Pt4AuSn (space group P21/m, #11)
functional: SevenNet-l3i5 (machine-learned potential)
lowest optical phonon frequency at Γ (imaginary shown as negative): 42.98 1/cm